First-principles data

formula & case & method & remark & result \\
\hline
Ta(NH)Cl$_{4}$* + H* → Ta(NH)Cl$_{3}$* + HCl* on the N-terminated ε-TaN(10$\bar{1}$1) surface & - & harmonic transition-state theory on r2SCAN+rVV10//rev-vdW-DF2 & the same calculation in rev-vdW-DF2 missed its lab check on barriers; a bond is so stretched that an adsorbate may be little more than its pieces; the barrier may be far too high, as the path may not begin at the reactant's lowest pose; only an estimate, as no saddle converged; a reactant or product has no intact minimum & log10 of the site-normalized forward rate constant in s⁻¹ at unit coverages, 200 °C -14.1; log10 of the site-normalized forward rate constant in s⁻¹ at unit coverages, 300 °C -9.4; log10 of the site-normalized forward rate constant in s⁻¹ at unit coverages, 400 °C -6.0 \\
reaction Ta(N(CH3)2)2* → Ta(CH3NCH2)(N(CH3)2)* + H* on Si-terminated TaSi2(10-12) & - & harmonic transition-state theory on rev-vdW-DF2 & this method missed its lab check on barriers; the barrier may be too low, as DFT didn't follow the whole path & log10 k$_{f}$(200 °C) in s⁻¹ 1.2; log10 k$_{f}$(300 °C) in s⁻¹ 3.1; log10 k$_{f}$(400 °C) in s⁻¹ 4.5; log10 of the site-normalized backward rate constant in s⁻¹ at unit coverages, 300 °C 3.0 \\
elementary step CH$_{3}$OH* + * → CH$_{3}$* + OH* on Ir(211) & - & harmonic transition-state theory on RPBE//rev-vdW-DF2 & - & log10 k$_{f}$(200 °C) in s⁻¹ -3.4; log10 k$_{f}$(300 °C) in s⁻¹ -0.6; log10 k$_{f}$(400 °C) in s⁻¹ 1.4; log10 of the site-normalized backward rate constant in s⁻¹ at unit coverages, 300 °C -10.8; log10 of the probability of reaction per surface impingement from the gas at 300 °C -14.8 \\
decomposition of adsorbed CHCHCHCC to adsorbed CHCHCH and adsorbed C2 on Al-terminated θ-CuAl$_{2}$(001) & - & harmonic transition-state theory on rev-vdW-DF2 & this method missed its lab check on barriers & log10 k$_{f}$(200 °C) in s⁻¹ 3.3; log10 k$_{f}$(300 °C) in s⁻¹ 5.1; log10 k$_{f}$(400 °C) in s⁻¹ 6.4; log10 of the site-normalized backward rate constant in s⁻¹ at unit coverages, 300 °C 6.9 \\
surface reaction AlH(Me-amd)(ads) → AlH(ads) + Me-amd(ads) on Al/Co-terminated CoAl(110) & Me-amd: N,N'-dimethylacetamidinate & harmonic transition-state theory on rev-vdW-DF2 & this method missed its lab check on barriers & log10 k$_{f}$(200 °C) in s⁻¹ -2.3; log10 k$_{f}$(300 °C) in s⁻¹ -0.1; log10 k$_{f}$(400 °C) in s⁻¹ 1.5; log10 of the site-normalized backward rate constant in s⁻¹ at unit coverages, 300 °C 8.5 \\
the reaction SiH2N(CH3)2* → SiHN(CH3)2* + H* on Si-terminated NiSi2(111) & - & harmonic transition-state theory on rev-vdW-DF2 & this method missed its lab check on barriers & log10 k$_{f}$(200 °C) in s⁻¹ 7.1; log10 k$_{f}$(300 °C) in s⁻¹ 8.1; log10 k$_{f}$(400 °C) in s⁻¹ 8.9; log10 of the site-normalized backward rate constant in s⁻¹ at unit coverages, 300 °C 6.8 \\
elementary step Rh(CH$_{2}$CHCH$_{2}$)(CO)$_{2}$* + * → Rh(CO)$_{2}$* + CH$_{2}$CHCH$_{2}$* on Rh(211) & - & harmonic transition-state theory on RPBE//rev-vdW-DF2 & an earlier saddle may be higher & log10 k$_{f}$(200 °C) in s⁻¹ 13.0; log10 k$_{f}$(300 °C) in s⁻¹ 13.1; log10 k$_{f}$(400 °C) in s⁻¹ 13.1; log10 of the site-normalized backward rate constant in s⁻¹ at unit coverages, 300 °C 7.7; log10 of the probability of reaction per surface impingement from the gas at 300 °C 0.0 \\
Al(CH$_{3}$)ClF* → Al(CH$_{3}$)Cl* + F* on Al/Ir-terminated IrAl(110) & - & harmonic transition-state theory on rev-vdW-DF2 & this method missed its lab check on barriers & log10 k$_{f}$(200 °C) in s⁻¹ 3.1; log10 k$_{f}$(300 °C) in s⁻¹ 5.0; log10 k$_{f}$(400 °C) in s⁻¹ 6.4; log10 of the site-normalized backward rate constant in s⁻¹ at unit coverages, 300 °C 11.1; log10 of the probability of reaction per surface impingement from the gas at 300 °C 0.0 \\
AlI* dissociation to Al* and I* on the Cu(111) surface & - & harmonic transition-state theory on rev-vdW-DF2 & this method missed its lab check on barriers; an earlier saddle may be higher & log10 k$_{f}$(200 °C) in s⁻¹ 9.9; log10 k$_{f}$(300 °C) in s⁻¹ 10.4; log10 k$_{f}$(400 °C) in s⁻¹ 10.7; log10 of the site-normalized backward rate constant in s⁻¹ at unit coverages, 300 °C 12.1; log10 of the probability of reaction per surface impingement from the gas at 300 °C 0.0 \\
reaction NH* + O* → OH* + N* on Si-terminated CoSi2(111) precovered with 16.1 Si per nm² & 1.12 nm² cell & harmonic transition-state theory on rev-vdW-DF2 & this method missed its lab check on clean surfaces' barriers & log10 of the site-normalized forward rate constant in s⁻¹ at unit coverages, 200 °C 8.9; log10 of the site-normalized forward rate constant in s⁻¹ at unit coverages, 300 °C 9.6; log10 of the site-normalized forward rate constant in s⁻¹ at unit coverages, 400 °C 10.1 \\
the reaction PH* → H* + P* on Si-terminated MnP-type RhSi(011) (axes b < a < c) & - & harmonic transition-state theory on optB88-vdW//rev-vdW-DF2 & the same calculation in rev-vdW-DF2 missed its lab check on barriers & log10 k$_{f}$(200 °C) in s⁻¹ 7.6; log10 k$_{f}$(300 °C) in s⁻¹ 8.6; log10 k$_{f}$(400 °C) in s⁻¹ 9.3; log10 of the site-normalized backward rate constant in s⁻¹ at unit coverages, 300 °C 7.3 \\
the reaction MoF6* → MoF5* + F* on Si-terminated Mo3Si(110) & - & harmonic transition-state theory on optB88-vdW//rev-vdW-DF2 & the same calculation in rev-vdW-DF2 missed its lab check on barriers; the barrier may be too low, as DFT didn't follow the whole path & log10 k$_{f}$(200 °C) in s⁻¹ 4.2; log10 k$_{f}$(300 °C) in s⁻¹ 5.5; log10 k$_{f}$(400 °C) in s⁻¹ 6.3; log10 of the site-normalized backward rate constant in s⁻¹ at unit coverages, 300 °C -3.0; log10 of the probability of reaction per surface impingement from the gas at 300 °C 0.0 \\
elementary step cyclo[C(C(C)(CH$_{3}$))CHCHC(CO)CHCH]* + O* -> cyclo[C(C(C)(CH$_{2}$))CHCHC(CO)CHCH]* + OH* on the Ru(10$\bar{1}$1) surface & - & harmonic transition-state theory on RPBE//rev-vdW-DF2 & - & log10 of the site-normalized forward rate constant in s⁻¹ at unit coverages, 200 °C -0.4; log10 of the site-normalized forward rate constant in s⁻¹ at unit coverages, 300 °C 1.9; log10 of the site-normalized forward rate constant in s⁻¹ at unit coverages, 400 °C 3.6; log10 of the site-normalized backward rate constant in s⁻¹ at unit coverages, 300 °C 6.5 \\
the reaction chain-C6* → CCCCC* + C* on Al-terminated RuAl(100) & chain-C6: a chain of bare carbon atoms & harmonic transition-state theory on rev-vdW-DF2 & this method missed its lab check on barriers & log10 k$_{f}$(200 °C) in s⁻¹ -5.0; log10 k$_{f}$(300 °C) in s⁻¹ -2.0; log10 k$_{f}$(400 °C) in s⁻¹ 0.1; log10 of the site-normalized backward rate constant in s⁻¹ at unit coverages, 300 °C 2.2 \\
Ti(CH$_{3}$)Cl* → TiCl* + CH$_{3}$* on the Si-terminated C49-TiSi$_{2}$(021) surface (a < c < b) & - & harmonic transition-state theory on rev-vdW-DF2 & this method missed its lab check on barriers; the barrier may be too low, as DFT didn't follow the whole path & log10 k$_{f}$(200 °C) in s⁻¹ 11.3; log10 k$_{f}$(300 °C) in s⁻¹ 11.5; log10 k$_{f}$(400 °C) in s⁻¹ 11.7; log10 of the site-normalized backward rate constant in s⁻¹ at unit coverages, 300 °C 5.1 \\
*MoNF$_{4}$ + *H → *MoNF$_{3}$ + *HF over Mo/N-terminated β-phase Mo$_{2}$N(001) & - & harmonic transition-state theory on optB88-vdW//rev-vdW-DF2 & the same calculation in rev-vdW-DF2 missed its lab check on barriers & log10 of the site-normalized forward rate constant in s⁻¹ at unit coverages, 200 °C -3.0; log10 of the site-normalized forward rate constant in s⁻¹ at unit coverages, 300 °C 0.0; log10 of the site-normalized forward rate constant in s⁻¹ at unit coverages, 400 °C 2.1; log10 of the site-normalized backward rate constant in s⁻¹ at unit coverages, 300 °C 7.8 \\
reaction W(CH3C(CH2)(CH3)N)((CH3)3CN)* → W((CH3)3CN)* + CH3C(CH2)(CH3)N* on Si-terminated tetragonal WSi2(112) & - & harmonic transition-state theory on r2SCAN+rVV10//rev-vdW-DF2 & the same calculation in rev-vdW-DF2 missed its lab check on barriers; the saddle has no imaginary mode on a rigid slab & log10 k$_{f}$(200 °C) in s⁻¹ -5.5; log10 k$_{f}$(300 °C) in s⁻¹ -2.3; log10 k$_{f}$(400 °C) in s⁻¹ 0.0; log10 of the site-normalized backward rate constant in s⁻¹ at unit coverages, 300 °C -0.7 \\
reaction SiCl4* → SiCl3* + Cl* on Si-terminated tetragonal MoSi2(112) precovered with 3.2 CH per nm² & 1.24 nm² cell & harmonic transition-state theory on r2SCAN+rVV10//rev-vdW-DF2 & the same calculation in rev-vdW-DF2 missed its lab check on clean surfaces' barriers; the saddle is mainly another motion than the bond's breaking & log10 k$_{f}$(200 °C) in s⁻¹ 7.1; log10 k$_{f}$(300 °C) in s⁻¹ 8.0; log10 k$_{f}$(400 °C) in s⁻¹ 8.7; log10 of the site-normalized backward rate constant in s⁻¹ at unit coverages, 300 °C -8.7; log10 of the reactive sticking coefficient at 300 °C, neglecting site blocking by the layer -3.7 \\
the reaction H2O* + I* → HI* + OH* on Al/Rh-terminated RhAl(110) & - & harmonic transition-state theory on RPBE//rev-vdW-DF2 & - & log10 of the site-normalized forward rate constant in s⁻¹ at unit coverages, 200 °C -1.0; log10 of the site-normalized forward rate constant in s⁻¹ at unit coverages, 300 °C 1.3; log10 of the site-normalized forward rate constant in s⁻¹ at unit coverages, 400 °C 3.0; log10 of the site-normalized backward rate constant in s⁻¹ at unit coverages, 300 °C 12.4 \\
reaction SiF2I* → SiFI* + F* on Si-terminated ZrSi2(021) (axes c < a < b) & - & harmonic transition-state theory on r2SCAN+rVV10//rev-vdW-DF2 & the same calculation in rev-vdW-DF2 missed its lab check on barriers & log10 k$_{f}$(200 °C) in s⁻¹ 1.0; log10 k$_{f}$(300 °C) in s⁻¹ 3.0; log10 k$_{f}$(400 °C) in s⁻¹ 4.4; log10 of the site-normalized backward rate constant in s⁻¹ at unit coverages, 300 °C 1.2 \\
bond scission of adsorbed AlH$_{3}$F that gives AlH$_{2}$F* and H* on tungsten (110) & - & harmonic transition-state theory on r2SCAN+rVV10//rev-vdW-DF2 & the same calculation in rev-vdW-DF2 missed its lab check on barriers & log10 k$_{f}$(200 °C) in s⁻¹ 12.9; log10 k$_{f}$(300 °C) in s⁻¹ 12.9; log10 k$_{f}$(400 °C) in s⁻¹ 12.9; log10 of the site-normalized backward rate constant in s⁻¹ at unit coverages, 300 °C 10.1 \\
H loss from Mo(N(CH$_{3}$)$_{2}$)4* to give Mo(CH$_{3}$NCH$_{2}$)(N(CH$_{3}$)$_{2}$)3* and H* on Mo(110) in the presence of 14.3 Si adatoms per nm² & 1.75 nm² cell & harmonic transition-state theory on r2SCAN+rVV10//rev-vdW-DF2 & the same calculation in rev-vdW-DF2 missed its lab check on clean surfaces' barriers; includes a transfer of charge that depends on the cell, and is probably overstated & log10 k$_{f}$(200 °C) in s⁻¹ 5.4; log10 k$_{f}$(300 °C) in s⁻¹ 6.6; log10 k$_{f}$(400 °C) in s⁻¹ 7.4 \\
reaction Ti(CH3CH(CH3)O)3(NH3)* → Ti(CH3CH(CH3)O)3(NH2)* + H* on N/Ti-terminated TiN(100) & - & harmonic transition-state theory on r2SCAN+rVV10//rev-vdW-DF2 & the same calculation in rev-vdW-DF2 missed its lab check on barriers & log10 k$_{f}$(200 °C) in s⁻¹ 7.5; log10 k$_{f}$(300 °C) in s⁻¹ 8.3; log10 k$_{f}$(400 °C) in s⁻¹ 8.9; log10 of the site-normalized backward rate constant in s⁻¹ at unit coverages, 300 °C -1.0 \\
reaction CH$_{3}$CH$_{2}$CH$_{2}$CH$_{3}$* → CH$_{3}$CH$_{2}$CH$_{2}$CH$_{2}$* + H* on Ru/Si-terminated CsCl-type RuSi(110) & - & harmonic transition-state theory on r2SCAN+rVV10//rev-vdW-DF2 & the same calculation in rev-vdW-DF2 missed its lab check on barriers & log10 k$_{f}$(200 °C) in s⁻¹ 1.6; log10 k$_{f}$(300 °C) in s⁻¹ 3.4; log10 k$_{f}$(400 °C) in s⁻¹ 4.7; log10 of the site-normalized backward rate constant in s⁻¹ at unit coverages, 300 °C 8.0; log10 of the probability of reaction per surface impingement from the gas at 300 °C -7.8 \\
decomposition of adsorbed SiH$_{2}$Cl$_{2}$ to adsorbed SiHCl$_{2}$ and adsorbed H on silicon-terminated TiSi(210) (indexed with b < c < a) & - & harmonic transition-state theory on RPBE//rev-vdW-DF2 & it probably has a faster way to split & log10 k$_{f}$(200 °C) in s⁻¹ 13.0; log10 k$_{f}$(300 °C) in s⁻¹ 13.0; log10 k$_{f}$(400 °C) in s⁻¹ 13.0; log10 of the site-normalized backward rate constant in s⁻¹ at unit coverages, 300 °C 11.5; log10 of the probability of reaction per surface impingement from the gas at 300 °C -1.0 \\
cyclo[CH(SiCl)CHCHCHCH](ads) → C5H5(ads) + SiCl(ads) over Co/Si-terminated CoSi (100) & - & harmonic transition-state theory on rev-vdW-DF2 & this method missed its lab check on barriers & log10 k$_{f}$(200 °C) in s⁻¹ 5.5; log10 k$_{f}$(300 °C) in s⁻¹ 6.8; log10 k$_{f}$(400 °C) in s⁻¹ 7.8; log10 of the site-normalized backward rate constant in s⁻¹ at unit coverages, 300 °C 8.4 \\
the reaction Si(CH3)(OCH(CH2N(CH3)2)(CH3))* → dmap* + SiCH3* on Ni(111) & dmap: 1-dimethylamino-2-propoxide & harmonic transition-state theory on rev-vdW-DF2 & this method missed its lab check on barriers & log10 k$_{f}$(200 °C) in s⁻¹ 3.5; log10 k$_{f}$(300 °C) in s⁻¹ 5.2; log10 k$_{f}$(400 °C) in s⁻¹ 6.4; log10 of the site-normalized backward rate constant in s⁻¹ at unit coverages, 300 °C 5.5 \\
CHCHC* → CHC* + CH* on Si-terminated PtSi(011) (b < a < c) & - & harmonic transition-state theory on RPBE//rev-vdW-DF2 & - & log10 k$_{f}$(200 °C) in s⁻¹ -6.0; log10 k$_{f}$(300 °C) in s⁻¹ -2.5; log10 k$_{f}$(400 °C) in s⁻¹ 0.1 \\
cyclo[CH(SiI$_{3}$)CHCHCHCH]* → Cp* + SiI$_{3}$* on Ni-terminated δ-Ni$_{2}$Si(100) (* = adsorbed, axes b < a < c) & - & harmonic transition-state theory on optB88-vdW//rev-vdW-DF2 & the same calculation in rev-vdW-DF2 missed its lab check on barriers & log10 k$_{f}$(200 °C) in s⁻¹ 7.7; log10 k$_{f}$(300 °C) in s⁻¹ 8.7; log10 k$_{f}$(400 °C) in s⁻¹ 9.5; log10 of the site-normalized backward rate constant in s⁻¹ at unit coverages, 300 °C -4.3; log10 of the probability of reaction per surface impingement from the gas at 300 °C 0.0 \\
loss of one CH$_{3}$CH(CH$_{2}$)CH$_{3}$ ligand from Al(CH$_{3}$CH(CH$_{2}$)CH$_{3}$)2(Me-amd)* to give Al(CH$_{3}$CH(CH$_{2}$)CH$_{3}$)(Me-amd)* + CH$_{3}$CH(CH$_{2}$)CH$_{3}$* on NiAl(110) (Al/Ni-terminated) & Me-amd: N,N'-dimethylacetamidinate & harmonic transition-state theory on rev-vdW-DF2 & this method missed its lab check on barriers & log10 k$_{f}$(200 °C) in s⁻¹ 10.6; log10 k$_{f}$(300 °C) in s⁻¹ 11.1; log10 k$_{f}$(400 °C) in s⁻¹ 11.4; log10 of the site-normalized backward rate constant in s⁻¹ at unit coverages, 300 °C 7.3; log10 of the probability of reaction per surface impingement from the gas at 300 °C 0.0 \\
CH$_{3}$NH* → CH$_{2}$NH* + H* on the Si-terminated NbSi$_{2}$(10$\bar{1}$2) surface & - & harmonic transition-state theory on optB88-vdW//rev-vdW-DF2 & the same calculation in rev-vdW-DF2 missed its lab check on barriers & log10 k$_{f}$(200 °C) in s⁻¹ -1.1; log10 k$_{f}$(300 °C) in s⁻¹ 1.3; log10 k$_{f}$(400 °C) in s⁻¹ 3.0; log10 of the site-normalized backward rate constant in s⁻¹ at unit coverages, 300 °C 5.2 \\